Calculated properties

Formula, Symmetry, Theory, Remark, Formation energy from the elements [eV/atom]
Pb3HfTi2O9, Cmmm, BLYP, -, -2.5
AgSe, F-43m, r2SCAN, doubtful: it includes the strain energy of another functional's geometry, 0.1